Simulation summary

Zr5Ti4N10 (Cmc21)
functional: r²SCAN
crystallographic density Dx: 5.99 g/cc
formation energy with respect to competing phases: 116 meV/atom
cohesive energy: 6.78 eV per atom
DOS at the Fermi level: 0.31 per eV per atom

ordered Mg0.5Cd0.5S (Pna21)
functional: r²SCAN
crystallographic density Dx: 3.49 g/cc
formation energy with respect to competing phases: 10 meV/atom
cohesive energy: 3.40 eV per atom